{"formula": "hexagonal AlHfCu2", "sg": "P63/mmc, hexagonal", "xc": "r2SCAN meta-GGA", "plasma energy [eV]": 3.82, "vF,rms [×10⁵ m/s]": 5.19, "ρ·λ [×10⁻¹⁶ Ω m²]": 18.1, "smallest principal plasma frequency [eV]": 3.74, "ħω_p (max) [eV]": 3.98, "resistivity × MFP along the best axis [×10⁻¹⁶ Ω m²]": 15.1}
{"formula": "monoclinic IrScY", "sg": "C2/m, monoclinic", "xc": "r2SCAN meta-GGA", "cell volume per atom [Å^3/atom]": 22.6}